Simulation summary

1. MoSTe (space group Cm, #8), two-dimensional (2D) nanosheet, 1L: HSE06@PBE (remark: doubtful) ionization energy 5.5 eV
2. Pt3S5Se, two-dimensional (2D) nanosheet: PW91 (remark: doubtful) ionization energy 6.4 eV
3. AlAsInP (11-20) (space group R3m, #160), slab thickness = 6.2 Å: DFT-PBE ionization energy 5.3 eV
4. C2SiZr (11-20) (space group P3m1, #156), slab thickness = 6.6 Å: PBE0@PBE ionization energy 4.6 eV
5. Bi2STe2 (space group R3m, #160), two-dimensional (2D) nanosheet, 2L: HSE06@PBE (remark: doubtful) ionization energy 4.9 eV
6. Sn3S5Se (space group R3), sheet, 3 layers: DFT-PBE (remark: doubtful) ionization energy 6.6 eV
7. cristobalite-like GeSe2 (space group I-42d), (110) surface, 8.2 Å film: HSE06@PBE ionization energy 6.7 eV
8. AuF6Li (10-10) (space group R-3, #148), slab thickness = 5.8 Å: DFT-PBE ionization energy 7.8 eV
9. CuLiO2 (1 0 0) (space group C2/m, #12), slab thickness = 10.0 Å: WC ionization energy 6.0 eV
10. Al2Ga2InP5 (1 0 0) (space group Imm2, #44), slab thickness = 5.8 Å: DFT (LDA) ionization energy 5.5 eV
11. PbSeSnTe (11-20) (space group R3m, #160), slab thickness = 4.4 Å: DFT-PBEsol ionization energy 4.7 eV
12. α-quartz GeO2 (0001), slab thickness = 5.7 Å: DFT-r2SCAN ionization energy 8.4 eV
13. GaLiO2 (1 1 0) (space group P4/mmm, #123), slab thickness = 8.5 Å: HSE06@PBE ionization energy 7.0 eV
14. Ga2Se3, (010)-oriented slab, approx. thickness 12 Å, Te instead of the outermost Se: DFT-PBEsol ionization energy 5.2 eV
15. H2O2Zn, two-dimensional (2D) nanosheet: DFT-PBE ionization energy 4.0 eV
16. AlGaSb2 (11-20) (space group R3m, #160), slab thickness = 4.4 Å: DFT-PBE ionization energy 5.0 eV